DFT results

Compound & Symmetry & System & Method & Remark & Result & measured \\
\hline
In$_3$P$_2$As & Pmm2 & biaxially strained by +1% in the (001) plane & PBEsol & - & volume per atom 26.5 A^3/atom & - \\
Sb$_2$SeTe$_2$ & - & 2D form, uniaxial ε = -0.75% along the shortest lattice translation & r2SCAN+D3(BJ) & doubtful & E$_{vac}$ − E$_{VBM}$ 5.07 eV & - \\
Al$_2$PAs & P3m1 & biaxially strained by +2% in the (0001) plane & CHGNet 0.3.0 (machine-learned potential) & - & volume per atom 22.3 A^3/atom & - \\
Cs$_2$ClBr & P4/mmm & under biaxial strain of +3.6% in the (001) plane, other dimensions fixed & PET-OMAD-S (machine-learned potential) & - & E$_{strain}$ 10.85 meV atom⁻¹; average in-plane stress (σ$_{xx}$ + σ$_{yy}$)/2 (tensile > 0) 1.243 GPa & - \\
spinel MnSc$_2$Se$_4$ & - & under uniaxial strain of -4.5% in the [001] direction & SevenNet-l3i5 (machine-learned potential) & - & E$_{strain}$ 5.221 meV atom⁻¹; tension-positive uniaxial stress -1.331 GPa & - \\
cadmium sulfide CdS & P6$_3$mc & - & r2SCAN & - & CBM effective mass 0.15 m0 & CdS (wurtzite, zincblende): electron mass = 0.21 m_e (300 K) \\
barium strontium titanium oxide BaSrTi$_2$O$_6$ & P4mm & under uniaxial strain of +0.8% in the [110] direction & PBEsol & doubtful & hole eff. mass (directional harmonic avg.) 1.156 m0 & - \\
ZnGeN$_2$ & R3m & - & PBEsol & - & ΔE$_f$ -0.12 eV atom⁻¹ & - \\